First-principles data

## monoclinic HfO₂ (space group P2₁/c, no. 14), titanium interstitial, charge +3, spin 1/2, about C1 symmetry, nucleus: O with 1 Ti at 1.95 Å and 3 Hf at 2.13 to 2.23 Å, 1.95 Å from the atom with the most spin
r2SCAN on HSE06 geometries results
remark: in a test radical the isotropic part was over 25% off the all-electron value
a_iso(¹⁷O): -5.63 MHz
anisotropic ¹⁷O hyperfine coupling constant b (A∥ = a + 2b): -6.85 MHz

## Au (space group Fm-3m), Ca on Au's site at the intrinsic stacking fault on (111), relative to its site in the bulk
RPBE on rescaled r2SCAN geometries (VASP) results
remark: not checked against measurements
site energy at 1.2 Å from the fault center (hexagonal stacking): -0.043 eV
segregation energy in a cubic-stacked layer 3.6 Å from the fault centre: -0.025 eV

## amorphous InGaO_x (In/Ga = 1/1), O atom (bonded to 2 In and 1 Ga at 1.82 to 2.11 Å), defect-free, quenched sample 3
LAK on r2SCAN geometries results
remark: such values missed their lab check; a learned potential made the glass
¹⁷O quadrupole coupling constant (C_Q): 5.37 MHz

## fluorinated monoclinic ZrO₂(-111) surface at a F coverage of 18.0 nm⁻², etch step *ZrF5 + *O + HF(g) + H2O(g) → *ZrF5-F + *O-H + H2O(g) (HF splitting its H-F bond over ZrF5 and O, with H2O as the proton's relay), 1.33 nm² cell
r2SCAN+rVV10 results
remark: not checked against measurements; the surface is metastable, as it has a lower form
total adsorption energy of both molecules before reaction, negative if bound: -1.78 eV

## a-In–Ga–Zn–O with cation ratio In:Ga:Zn = 1:1:2, O atom (bonded to 1 In, 1 Ga and 2 Zn; 3.73 Å from the defect) at interstitial H (charge -1; as H on metal; nearest metals Zn at 1.7 Å, Zn at 1.7 Å, Ga at 2.5 Å, Zn at 3.0 Å and Ga at 3.2 Å)
DFT-r2SCAN results
remark: not checked against measurements; a learned potential made the glass; usually not the lowest form at this charge; without the cell's charged background, about 0.2 eV higher per unit of positive charge; with the core hole its sign may differ
ΔE_B(O 1s, initial state) with respect to the pristine-film O average: 0.10 eV
initial-state contribution to the O 1s binding energy shift, referenced to the same atom with no defect present: 0.05 eV

## (11-20) surface of α-AlF₃, ligand transfer F* + TiCl4 → Cl* + TiFCl3, which hands Cl to a top Al atom (originally bonded to 5 F), 1.39 nm² cell
r2SCAN+rVV10 results
remark: this method missed its lab check on barriers; a higher saddle may lie on the way; a ligand has nearly transferred in the adsorbed state; a lower path may exist
E_a from the adsorbed state: 0.36 eV

## bare (0001) surface of α-Al₂O₃, ordered monolayer of the phosphonic acid C11H25O3P (R-PO(OH)2 → RPO3H* + H*, R = undecyl, H* on a surface anion), 2.56 molecules per nm², 1 per cell
rev-vdW-DF2 results
remark: protons moved, so the layer isn't quite the equation's product; includes a rearrangement of the surface
number of gauche defects in the chains: 0 per cell
average number of bonds to the surface: 3 per molecule
mean O_ads–Al_surf bond length: 1.82 Å

## amorphous InGaZnO₄, O atom (bonded to 1 In, 1 Ga and 2 Zn; 2.79 Å from the defect) at interstitial H (charge -1; as a hydroxyl; nearest metals Zn at 2.5 Å, Ga at 2.6 Å, Ga at 2.6 Å, Zn at 2.7 Å and In at 3.0 Å)
HSE06 on r2SCAN geometries results
remark: such values missed their lab check; a learned potential made the glass; it may ionize in a larger cell; metals trap two of the electrons, and in HSE06 such forms are almost never as stable as charge +1; includes a lasting rearrangement of the glass
¹⁷O quadrupole coupling constant (C_Q): -2.75 MHz

## Se-doped GaAs (F-43m, 8.1×10²⁰ cm⁻³, 3.7% of As sites substituted), periodic array of neutral dopants, at the undoped r2SCAN lattice, no spin-orbit coupling
HSE06 on r2SCAN geometries results
remark: this method missed its lab check; the Fermi level is uncertain; the sampled k-points may miss some valleys
Fermi energy E_F above the valence-band maximum (VBM): 2.069 eV
optical band gap widening: 0.797 eV

## clean Si₀.₅Ge₀.₅(100)-p(2×2) with buckled dimers, reaction Ge2H6 → GeH2(GeH3)* + H*, 1.22 nm² cell, gas at 10 Pa
transition-state theory on HSE06-D3(BJ)//r2SCAN+rVV10 results
remark: r2SCAN+rVV10 missed its lab check on sticking probabilities; a lower path may exist; one random arrangement of the alloy; the product can fall back, so it assumes a further step that takes 1 s
lg(r_net / s⁻¹) per site, competing pathways excluded, T = 150 °C: 4.3
lg(r_net / s⁻¹) per site, competing pathways excluded, T = 250 °C: 4.2
lg(r_net / s⁻¹) per site, competing pathways excluded, T = 350 °C: 3.7
lg(r_net / s⁻¹) per site, competing pathways excluded, T = 450 °C: 2.5

## N dangling bond (backed by two Si) near the interface of SiO2 on Si3N4 (model 2), 1.2 Å into the amorphous Si3N4 from interface 2
DFT-r2SCAN results
remark: one site in one model; shallow levels aren't counted
stable charge state q at E_F = E_V (amorphous Si₃N₄): 0.00 e
stable charge state with the Fermi level at the conduction band minimum of a-Si₃N₄: -1 e

## wurtzite GaN with Si on 6.25% of the cation sites and compensating vacancies on 2.08% of the cation sites, stress-free, one quasi-random Ga44Si3N48 cell, single domain
DFT-r2SCAN results
remark: the same calculation in r2SCAN+rVV10 missed its lab check
d33: 2.5 pm/V
d31: -1.3 pm/V
d15: -3.0 pm/V
effective piezoelectric coefficient d33,f of a clamped film along c: 1.92 pm/V

## Cu (space group Fm-3m, no. 225), iridium on the copper sublattice at the γ_us configuration for (110) slip by 1/2[1-10]
PBEsol on r2SCAN geometries results
remark: not checked against measurements
segregation energy at the site closest to the fault plane (negative = bound): 0.283 eV
segregation energy at the lowest-energy site near the fault (negative = bound): 0.004 eV

## reaction Ti(CH3NCH2)(N(CH3)2)* → Ti(N(CH3)2)* + CH3NCH2* on N/Ti-terminated TiN(100)
harmonic transition-state theory on r2SCAN+rVV10//rev-vdW-DF2 results
remark: the same calculation in rev-vdW-DF2 missed its lab check on barriers
log10 of the rate constant of the forward reaction in s⁻¹ at 200 °C: -10.3
log10 of the rate constant of the forward reaction in s⁻¹ at 300 °C: -6.1
log10 of the rate constant of the forward reaction in s⁻¹ at 400 °C: -3.2
log10(k_rev/s⁻¹) at 300 °C, per site at unit coverages: 12.8

## aqueous SiH-O at a corner of the cage Si4O6, whose other corners bear H, before any attack on the bond shown by the dash
B3LYP-D4/C-PCM results
Si(central)–O(leaving) bond length: 1.660 Å

## Ti at the Cu/TaN coincidence phase boundary, (111) plane of Cu against the Ta-terminated (0001) plane of WC-type TaN, one solute atom per 0.66 nm², matched at 4:3 surface cells, rotated by 30°, TaN strained by -0.6% and -0.6%
DFT-r2SCAN results
remark: not checked against measurements; an idealized interface, with no sites tried inside the TaN; the host has moments that may be an artifact; the conductor would break within itself first
ΔE_seg^s, bulk Cu substitutional site → TaN fracture surface (negative if segregation is favored): -0.38 eV

## O-transfer step from adsorbed MoOI₄ to the Mo(321) surface, MoOI₄* → MoI₄* + O*
optB88-vdW//rev-vdW-DF2 results
remark: the same calculation in rev-vdW-DF2 missed its lab check; only an estimate, as no saddle converged; further bonds break past the saddle
activation energy (E_a) relative to the adsorbed reactant state: 0.13 eV
TS energy vs. gas-phase reactant: -8.09 eV

## gas-phase dissociative electron attachment e⁻ + IrCp(CO)(CNMe) → IrCp(CNMe)⁻ + CO, CNMe: methyl isocyanide
B2GP-PLYP-D3(BJ)//ωB97X-D3(BJ) results
remark: not checked against measurements
minimum energy thermochemically required for the reaction at 0 K: 1.70 eV

## beta-Ga2O3 (space group C2/m), Mn on Ga's site, in its lowest form at each charge
DFT-HSE06 results
remark: the supercell may bias an open shell's anisotropy; not checked against measurements
formation energy sensitivity to equibiaxial tensile strain in the (001) plane for the defect with charge 0, ∂E_form/∂ε: -19 meV/%
strain coefficient of the formation energy for uniaxial stress along [100], tension positive, charge state q = 0: 18 meV/%

## CuHf₂Si₄ (space group Cmcm, no. 63), r2SCAN structure, axes c < a < b
LAK results
a-axis ρ₀λ figure of merit in the constant-mean-free-path approximation: 16.1 ×10⁻¹⁶ Ω m²
ρ₀λ product along b (constant mean free path approximation): 51.5 ×10⁻¹⁶ Ω m²
resistivity–mean free path product for transport along c, constant-λ approximation: 19.9 ×10⁻¹⁶ Ω m²
ratio λ/⟨σ⟩ of mean free path to direction-averaged conductivity (constant λ): 22.8 ×10⁻¹⁶ Ω m²

## splitting of adsorbed Ta(NH)Cl₃ into adsorbed Ta(NH)Cl₂ and one chlorine adatom on the nitrogen-terminated (10-11) plane of epsilon-phase TaN
harmonic transition-state theory on rev-vdW-DF2 results
remark: this method missed its lab check on barriers; no saddle, as the path falls straight to the products
log10 of the rate constant of the forward reaction in s⁻¹ at 200 °C: 13.0
log10 of the rate constant of the forward reaction in s⁻¹ at 300 °C: 13.1
log10 of the rate constant of the forward reaction in s⁻¹ at 400 °C: 13.1
log10(k_rev/s⁻¹) at 300 °C, per site at unit coverages: 4.0

## gaseous WHF2, name: difluorohydridotungsten
ωB97X-D3(BJ) results
remark: a ground state's spin is unsure
harm. freq. (mode 1/6, ascending): 156 cm^-1
harm. freq. (mode 2/6, ascending): 174 cm^-1
harm. freq. (mode 3/6, ascending): 580 cm^-1
harm. freq. (mode 4/6, ascending): 686 cm^-1
harm. freq. (mode 5/6, ascending): 726 cm^-1
harm. freq. (mode 6/6, ascending): 2006 cm^-1

## amorphous In₂O₃, O atom (bonded to 4 In at 2.14 to 2.27 Å), defect-free, quenched sample 2
DFT-r2SCAN results
remark: such values missed their lab check; a learned potential made the glass
¹⁷O quadrupole coupling constant (C_Q): -2.21 MHz
electric-field-gradient (EFG) asymmetry η: 0.63

## gaseous SnMe3(NC4H8)⁻, doublet, anion of: trimethyl(pyrrolidino)tin
ωB97X-D3(BJ) results
remark: the ion is at best metastable
ZPVE: 6.077 eV